Computed values

Formula, Symmetry, System, Theory, Remark, E_f [eV/atom]
LaSc2Rh9 intermetallic, C2/m, -, GGA-PBEsol, -, -0.5
CHfNTi, P4/mmm, -, GGA-PBEsol, -, -1.5
GeMn4Rh4Ru4Si3, P-43m, -, r²SCAN, doubtful: it includes the strain energy of another functional's geometry, -0.6
HfNbSn intermetallic, I4/mmm, -, SevenNet-0 (machine-learned potential), -, -0.3
titanium tin tantalum sulfide TiSnTaS6, Cm, -, r2SCAN+D3(BJ), -, -1.1
copper aluminum gallium bromide Cu2AlGaBr8, C2, -, DFT-LDA, -, -1.0
tantalum molybdenum sulfide TaMoS4, Pc, "2D sheet, 1L nanosheet", HSE06+D3(BJ), doubtful: it includes the strain energy of another functional's geometry, -1.0
Zr4TiPt intermetallic, Amm2, -, GGA-PBEsol, -, -0.3
Cl6GeMnTl2, R-3, -, r²SCAN, not the ground state; doubtful: it includes the strain energy of another functional's geometry, -1.2
hafnium ruthenium germanide Hf2RuGe2, P4/mbm, -, GGA-PBEsol, -, -0.7
lanthanum germanide LaGe3, R-3m, -, PBEsol+D3(BJ), -, -0.6
YRh2Zn2, P4/mbm, -, PET-MAD-S 1.6 (machine-learned potential), -, -0.6